Calculations on CaHfSe<sub>3</sub> in No. 38 with HSE06 yield an enthalpy of formation of -1.51 eV/atom.
With PET-OMAD-S (machine-learned potential), we obtain for W<sub>4</sub>IrRhAl<sub>6</sub> in No. 164 an enthalpy of formation of -0.32 eV/atom.